Simulation summary

formula, case, method, remark, result
pristine W(110), "WCl5 adsorbed on a full inhibitor layer of bis(dimethylamino)dimethylsilane (bound by SiMe2(NMe2)2 → SiC4H12N* + C2H6N*; 1.3 per nm²), 1.48 nm² surface unit cell", transition-state theory on rev-vdW-DF2//r2SCAN+rVV10, "not checked against measurements; it binds more strongly between the inhibitors; the adsorbed precursor is ionized, so this holds only at about one per cell; with estimated vibrations", Arrhenius parameter E_a of molecular desorption at 400 °C 1.05 eV; log10 of the rate constant for non-dissociative desorption in s⁻¹ at 250 °C 6.8; log10 of the rate constant for non-dissociative desorption in s⁻¹ at 400 °C 9.1; log10 of the rate constant for non-dissociative desorption in s⁻¹ at 550 °C 10.5
"amorphous Si3N4 film surface with NH2 and NH site densities of 4.3 and 4.3 nm⁻², respectively", "RuO4 adsorbed on a full inhibitor layer of octylphosphonic acid (bound by OctPO3H2 + NH2* → PC8H18O3* + NH3; 4.3 per nm²), 1.16 nm² surface unit cell", transition-state theory on r2SCAN+rVV10, not checked against measurements; one patch of a glass that a learned potential made; the slab has a lower form; with estimated vibrations, Arrhenius parameter E_a of molecular desorption at 250 °C 0.36 eV; log10(A_des / s⁻¹) for molecular desorption at 250 °C 15.4; log10 of the rate constant for non-dissociative desorption in s⁻¹ at 150 °C 11.1; log10 of the rate constant for non-dissociative desorption in s⁻¹ at 250 °C 12.0; log10 of the rate constant for non-dissociative desorption in s⁻¹ at 350 °C 12.5
amorphous HfO2 film surface with an areal OH density of 6.7/nm², "bis(ethylcyclopentadienyl)ruthenium adsorbed on a full inhibitor layer of 3-hexyne (bound by hexyne + H* → C6H11*; 2.5 per nm²), 1.19 nm² surface unit cell", transition-state theory on HSE06-D3(BJ)//r2SCAN+rVV10, not checked against measurements; one patch of a glass that a learned potential made; with estimated vibrations, Arrhenius parameter E_a of molecular desorption at 250 °C 0.64 eV; log10 of the rate constant for non-dissociative desorption in s⁻¹ at 150 °C 10.6; log10 of the rate constant for non-dissociative desorption in s⁻¹ at 250 °C 12.1; log10 of the rate constant for non-dissociative desorption in s⁻¹ at 350 °C 13.1
amorphous Al2O3 film surface with an areal OH density of 7.2/nm², "dicarbonyl(methylcyclopentadienyl)(nitrosyl)molybdenum adsorbed on a full inhibitor layer of acetylacetone (enol) (bound by Hacac + OH* → C5H7O2* + H2O; 3.6 per nm²), 1.11 nm² surface unit cell", transition-state theory on optB88-vdW//r2SCAN+rVV10, not checked against measurements; one patch of a glass that a learned potential made; the slab has a lower form; with estimated vibrations, Arrhenius parameter E_a of molecular desorption at 250 °C 0.66 eV; log10 of the rate constant for non-dissociative desorption in s⁻¹ at 150 °C 10.0; log10 of the rate constant for non-dissociative desorption in s⁻¹ at 250 °C 11.5; log10 of the rate constant for non-dissociative desorption in s⁻¹ at 350 °C 12.5
amorphous SiO2 film surface with an areal OH density of 4.1/nm², "Mo(CO)6 adsorbed on a full inhibitor layer of trimethoxy(phenyl)silane (bound by SiPh(OMe)3 + H* → SiC8H11O2* + CH4O; 2.1 per nm²), less one molecule per cell,, 1.45 nm² surface unit cell", transition-state theory on HSE06-D3(BJ)//r2SCAN+rVV10, not checked against measurements; one patch of a glass that a learned potential made; the reference layer relaxed to a lower form; the slab has a lower form; with estimated vibrations, Arrhenius parameter E_a of molecular desorption at 250 °C 0.78 eV; log10 of the rate constant for non-dissociative desorption in s⁻¹ at 150 °C 7.2; log10 of the rate constant for non-dissociative desorption in s⁻¹ at 250 °C 8.9; log10 of the rate constant for non-dissociative desorption in s⁻¹ at 350 °C 10.1
bare Ru(0001), "HfCl4 adsorbed on a full inhibitor layer of pyridine (bound by pyridine → pyridine*; 2.5 per nm²), 1.57 nm² cell", transition-state theory on r2SCAN+rVV10, "not checked against measurements; the inhibitors move aside, over an unknown barrier; with estimated vibrations", Arrhenius parameter E_a of molecular desorption at 250 °C 1.40 eV; log10(A_des / s⁻¹) for molecular desorption at 250 °C 17.6; log10 of the rate constant for non-dissociative desorption in s⁻¹ at 150 °C 0.9; log10 of the rate constant for non-dissociative desorption in s⁻¹ at 250 °C 4.1; log10 of the rate constant for non-dissociative desorption in s⁻¹ at 350 °C 6.3
bare Mo(110), "Mo(C6H6)2 adsorbed on a full inhibitor layer of bis(dimethylamino)dimethylsilane (bound by SiMe2(NMe2)2 → SiC6H17N2* + ½ H2; 2.0 per nm²), 1.54 nm² cell", transition-state theory on r2SCAN+rVV10, not checked against measurements; a structure isn't fully relaxed; with estimated vibrations, Arrhenius parameter E_a of molecular desorption at 250 °C 0.58 eV; log10(A_des / s⁻¹) for molecular desorption at 250 °C 16.4; log10 of the rate constant for non-dissociative desorption in s⁻¹ at 150 °C 9.5; log10 of the rate constant for non-dissociative desorption in s⁻¹ at 250 °C 10.9; log10 of the rate constant for non-dissociative desorption in s⁻¹ at 350 °C 11.7
bare TiN(100) slab, "MoCl5 adsorbed on a full inhibitor layer of methanethiol (bound by MeSH → CH3S* + ½ H2; 6.2 per nm²), less one molecule per cell,, 1.78 nm² surface unit cell", transition-state theory on r2SCAN+rVV10, "not checked against measurements; it binds more strongly between the inhibitors; its electronic state is in doubt; the adsorbed precursor is ionized, so this holds only at about one per cell; with estimated vibrations", Arrhenius parameter E_a of molecular desorption at 400 °C 1.37 eV; log10(A_des / s⁻¹) for molecular desorption at 400 °C 16.8; log10 of the rate constant for non-dissociative desorption in s⁻¹ at 250 °C 3.6; log10 of the rate constant for non-dissociative desorption in s⁻¹ at 400 °C 6.6; log10 of the rate constant for non-dissociative desorption in s⁻¹ at 550 °C 8.4
amorphous Ta2O5 film surface with an areal OH density of 4.7/nm², "HfCl4 adsorbed on a full inhibitor layer of aniline (bound by aniline + OH* → C6H6N* + H2O; 3.9 per nm²), less one molecule per cell,, 1.27 nm² surface unit cell", transition-state theory on optB88-vdW//r2SCAN+rVV10, not checked against measurements; one patch of a glass that a learned potential made; the slab has a lower form; with estimated vibrations, Arrhenius parameter E_a of molecular desorption at 250 °C 1.13 eV; log10 of the rate constant for non-dissociative desorption in s⁻¹ at 150 °C 4.2; log10 of the rate constant for non-dissociative desorption in s⁻¹ at 250 °C 6.8; log10 of the rate constant for non-dissociative desorption in s⁻¹ at 350 °C 8.6